Calculated properties

compound & symmetry & case & theory & result \\
\hline
HfW4Se10 & P-3m1 & - & r2SCAN+rVV10 & ρ 8.793 g/cm3; nearest-neighbor distance averaged over all atoms 2.566 Å; length of lattice vector a 3.428 Å; cell length c 31.62 Å; ⟨d$_{NN}$⟩ (W site, 6-fold coordination) 2.555 Å \\
ScNiMg intermetallic & #189 & - & rev-vdW-DF2 & mean density of states in a window of roughly ±0.2 eV centred on E$_{F}$ 0.905 states/eV per atom \\
Ga$_{5}$PSb$_{4}$ & #82 & - & DFT (PBEsol) & c$_{13}$ 40.75 GPa; c$_{33}$ 90.17 GPa; c$_{44}$ 43.77 GPa; Hill-averaged Poisson ratio 0.247; Vickers hardness H$_{V}$ from an empirical formula 5.245 GPa; aggregate compressional wave velocity V$_{P}$ 4.368 km/s \\
La$_{4}$RuIr intermetallic & #65 & - & vdW-DF & V/N 34 Å^3/atom \\
Ca$_{3}$PbS$_{4}$ (calcium lead sulfide) & #123 & at 2 GPa & MS1 & V/N 24 Å^3/atom \\
Sr$_{2}$Mn$_{2}$OSe$_{2}$F$_{2}$ & #139 & - & HSE06 hybrid DFT & net spin moment 0.0 μB/atom \\
TaGe$_{2}$ (tantalum germanide) & #180 & - & EV93 & mean density of states in a window of roughly ±0.2 eV centred on E$_{F}$ 0.368 states/eV per atom \\
Ga7As6Sb & R3m & - & TASK & calculated direct band gap 0.508 eV \\
Ca$_{2}$Pd$_{4}$SiGeP$_{2}$ & #38 & - & DFT (PBEsol) & ρ 6.552 g/cm3; nearest-neighbor distance averaged over all atoms 2.511 Å; length of lattice vector a 5.890 Å; b 5.866 Å; cell length c 9.808 Å; ⟨d$_{NN}$⟩ (P site, 5-fold coordination) 2.414 Å \\
Ag$_{2}$HgBr$_{2}$I$_{2}$ & #1 & +1.5% biaxial strain in the (010) plane & r2SCAN meta-GGA & largest Ag–ligand distance in the first coordination shell 2.844 Å; out-of-plane strain normal to (010) -2.016 % \\
Sc$_{6}$O (scandium oxide) & #162 & at 0.5 GPa & optB88-vdW & V/N 20 Å^3/atom \\
La$_{2}$CP$_{3}$ & #44 & - & MS0 & mean density of states in a window of roughly ±0.2 eV centred on E$_{F}$ 0.372 states/eV per atom \\